BaPtIn3 intermetallic [P4/nmm], neutral indium interstitial, simulation box of 30 atoms by r²SCAN+SOC -> density of states within about 0.4 eV of the Fermi energy 0.446 states/eV per atom
Rb2KRhF6 (rubidium potassium rhodium fluoride) [Fm-3m], substitutional silver on the potassium site, 1 of 4 replaced by HSE06 -> energy of substitution 3.6 eV
Li2Ba2ZrS5 (lithium barium zirconium sulfide) [C2/m], (010) surface plane, 8.0 Å slab by r²SCAN+rVV10 -> calculated minimum direct band gap 2.290 eV
stannite Cu2HgSiTe4 [I-42m], Ag substituting for Si, 1 in 5 by optB88-vdW -> energy of substitution 0.5 eV
K3Na3Bi2 [P3m1], (11-20) surface, 8.4 Å film by HSE06 -> E_vac − E_VBM 2.9 eV
InAl3As3Sb(010) surface [Cm], 10.4 Å slab by r2SCAN -> CBM depth below vacuum 4.3 eV
orthorhombic MnAl6, substitutional gold on the manganese site, 1 of 4 replaced by BEEF-vdW (remark: doubtful: it includes the strain energy of another functional's geometry) -> energy of substitution 1.4 eV
PdNi5PtGe4 (palladium nickel platinum germanide) [P3m1], neutral vacant nickel site (next to 6 Ge, 4 Ni and 1 Pt), simulation box of 33 atoms by PBEsol -> density of states within about 0.4 eV of the Fermi energy 0.524 states/eV per atom
RuCo2Cu intermetallic [P4/mmm], substitutional silver on the copper site, 1 of 8 replaced by MS-B86bl -> density of states within about 0.4 eV of the Fermi energy 0.691 states/eV per atom, spin polarization near the Fermi level -18.30 %, net spin magnetization integrated over the cell 42.8 Bohr magnetons, largest local spin magnetic moment μ_spin 1.985 Bohr magnetons
ZrCo3Si2 (zirconium cobalt silicide) [P6/mmm], substitutional gallium on the silicon site, 1 of 12 replaced by r2SCAN -> energy of substitution 1.1 eV
RaCoTeO6 [P312], neutral radium interstitial, supercell size: 27 atoms, reference: pure elements by PBEsol -> formation energy E_f -2.2 eV
Sr2TeH2(100) surface [I4/mmm], 6.2 Å slab by PBEsol -> E_surf 1.0 J m-2
Cs2KMoF6 (cesium potassium molybdenum fluoride) [Fm-3m], neutral vacant fluorine site, simulation box of 30 atoms by r²SCAN+rVV10 -> calculated largest E_g near the Fermi energy 1.595 eV, calculated occupied-unoccupied gap 1.595 eV
CsBC4N4 [C2/c], neutral vacant carbon site, simulation box of 40 atoms by r2SCAN -> net spin magnetization integrated over the cell 2 Bohr magnetons, largest local spin magnetic moment μ_spin 1.185 Bohr magnetons
Sr2Al3Sn intermetallic [R-3m] by N12-SX -> density of states within about 0.4 eV of the Fermi energy 0.337 states/eV per atom
SrNi4O8 (strontium nickel oxide) [R-3m] by PBEsol -> unit-cell parameter a 5.654 angstrom, cell parameter along the c axis 17.55 angstrom